Compound & Symmetry & Theory & Result \\
\hline
AuBi3 & No. 11 & r2SCAN+rVV10 & elastic constant (C46) -2.7 GPa \\
La5YAs6 & No. 12 & r2SCAN+rVV10 & elastic constant (C44) 59.6 GPa; elastic constant (C55) 59.3 GPa; elastic constant (C66) 46.4 GPa; elastic constant (C15) -18.3 GPa; elastic constant (C25) 18.2 GPa; elastic constant (C35) 0.0 GPa \\
K2MoH7 & No. 15 & r2SCAN & elastic constant (C44) 22.4 GPa; elastic constant (C55) 36.4 GPa; elastic constant (C66) 19.5 GPa; elastic constant (C15) -4.7 GPa; elastic constant (C25) 4.4 GPa; elastic constant (C35) -20.1 GPa \\
Na4CoO3 & No. 9 & r2SCAN+U & elastic constant (C44) 21.0 GPa; elastic constant (C55) 24.3 GPa; elastic constant (C66) 23.6 GPa; elastic constant (C15) 10.8 GPa; elastic constant (C25) 1.0 GPa; elastic constant (C35) -2.3 GPa \\
C4H14F2N2O10P2U2 & P-1 & r2SCAN+rVV10 & elastic constant (C44) 21.0 GPa; elastic constant (C55) 11.6 GPa; elastic constant (C66) 10.6 GPa; elastic constant (C14) 0.0 GPa; elastic constant (C15) 3.9 GPa; elastic constant (C16) -8.0 GPa \\
ScPt6Cu & No. 123 & r2SCAN & elastic constant (C11) 309 GPa; elastic constant (C12) 189 GPa; elastic constant (C13) 188 GPa; elastic constant (C33) 315 GPa; elastic constant (C44) 108 GPa; elastic constant (C66) 105 GPa \\
Sc3Pd2Ag & No. 123 & r2SCAN & elastic constant (C11) 151 GPa; elastic constant (C12) 90.4 GPa; elastic constant (C13) 86.0 GPa; elastic constant (C33) 149 GPa; elastic constant (C44) 40.8 GPa; elastic constant (C66) 41.6 GPa \\
La3Ga4 & Immm & r2SCAN & elastic constant (C11) 126 GPa; elastic constant (C12) 29.4 GPa; elastic constant (C13) 26.9 GPa; elastic constant (C22) 92.8 GPa; elastic constant (C23) 31.6 GPa; elastic constant (C33) 112 GPa \\